Simulation summary

HgSnBi2 (R-3m), (11-20) surface, 8.8 Å film by r²SCAN → WF 4.29 eV